Calculated properties

Within r2SCAN+SOC, cubic TaSb (space group P2_13) is found to have a V/N of 19.9 Å^3/atom.